Calculated properties

Al3 As2 P1 (space group I-4m2, no. 119) was studied in PET-OMat-S (machine-learned potential), where its E_form equals -0.5 eV per atom.

Within PBE, Cl1 F3 K4 (space group Pm-3m, no. 221) is found to have an E_form of -2.4 eV per atom.

Ga1 In2 N3 (space group Immm, no. 71) was studied in WC, where its E_form equals 0.0 eV per atom.

Within MACE-MPA-0 (machine-learned potential), Ag1 N1 Zn1 (space group F-43m, no. 216) is found to have an E_form of 0.7 eV per atom.

Nb2CAs MAX phase was studied in PBE, where its E_form equals -0.7 eV per atom.

Within r²SCAN, Al1 Cu1 Mo1 W1 (space group F-43m, no. 216) is found to have an E_form of 0.2 eV per atom.

Au1 Sn3 (space group Pm-3m, no. 221) was studied in PBEsol, where its E_form equals 0.0 eV per atom.

Within MS2, In1 N2 Sc1 (space group P3m1, no. 156) (remark: doubtful: it includes the strain energy of another functional's geometry) is found to have an E_form of -0.8 eV per atom.

Al3 As1 Sb2 (space group I-4m2, no. 119) was studied in PBEsol, where its E_form equals -0.2 eV per atom.

InGaSbP3 (space group P3m1) was studied in PBEsol, where its E_form equals 0.1 eV per atom.

Within WC, As2 C1 Li2 (space group I4/mmm, no. 139) is found to have an E_form of 0.3 eV per atom.

C1 Nb1 Ti1 (space group R3m, no. 160) was studied in PBEsol, where its E_form equals -0.6 eV per atom.

Ta2W3 (space group R-3m) was studied in PBE (remark: doubtful: it includes the strain energy of another functional's geometry), where its E_form equals -0.1 eV per atom.

Cs2 Ge1 H6 (space group Fm-3m, no. 225) was studied in PET-MAD-S 1.6+D3(BJ) (machine-learned potential), where its E_form equals -0.1 eV per atom.

Within r²SCAN, C1 N1 Nb1 Zr1 (space group P3m1, no. 156) is found to have an E_form of -1.2 eV per atom.

As3 B1 Ga1 In1 (space group Imm2, no. 44) was studied in PET-OMat-S (machine-learned potential), where its E_form equals 0.0 eV per atom.

Within r²SCAN, N1 Ti1 is found to have an E_form of -2.0 eV per atom. As measured, it has a formation enthalpy of -80.5 kcal/mol, or -1.75 eV/atom (face-centred cubic).

C3 Ge5 (space group P-43m, no. 215) was studied in PET-OMAD-S (machine-learned potential), where its E_form equals 0.6 eV per atom.

C2 N1 Ta1 Ti2 (space group P-3m1, no. 164) was studied in LDA (remark: doubtful: it includes the strain energy of another functional's geometry), where its E_form equals -1.3 eV per atom.

C15 ScAl2 (space group Fd-3m, no. 227) was studied in r²SCAN (remark: doubtful: it includes the strain energy of another functional's geometry), where its E_form equals -0.5 eV per atom. As measured, it has a formation enthalpy of -141.6 kJ/mol (reaction calorimetry).

Within PET-OMAD-S (machine-learned potential), C1 N2 V1 Zr2 (space group P3m1, no. 156) is found to have an E_form of -1.4 eV per atom.

Ag1 Ni1 Sn2 (space group P-3m1, no. 164) was studied in PBE, where its E_form equals -0.1 eV per atom.

Within r²SCAN, C1 Ge3 (space group P-4m2, no. 115) is found to have an E_form of 0.5 eV per atom.

Al2 Rh1 Ru1 (space group P4/mmm, no. 123) (superlattice with a 2 + 2 repeat) was studied in PBE, where its E_form equals -0.9 eV per atom.

Within optB86b-vdW, B1 ZnTe is found to have an E_form of -0.2 eV per atom. When ZnTe (zincblende, F-43m) is measured, the formation enthalpy is -119.2 kJ/mol (298 K).

Within r²SCAN, Al1 Cu2 Ni1 (space group F-43m, no. 216) is found to have an E_form of -0.3 eV per atom.

defect chalcopyrite HgAl2Se4 (space group I-4) was studied in rSCAN (remark: doubtful: it includes the strain energy of another functional's geometry), where its E_form equals -0.8 eV per atom.

Within PBEsol, C3 Ti2 Zr1 (space group P-3m1, no. 164) is found to have an E_form of -0.9 eV per atom.

Al5 Ta1 Ti2 (space group P4/mmm, no. 123) was studied in PBEsol, where its E_form equals -0.4 eV per atom.

YScInN3 (space group I4mm) was studied in PBEsol, where its E_form equals -1.2 eV per atom.

gamma-CuTi-type ZrAg was studied in PBEsol, where its E_form equals -0.2 eV per atom.

HfZrCN (space group P3m1) was studied in SevenNet-l3i5 (machine-learned potential), where its E_form equals -1.3 eV per atom.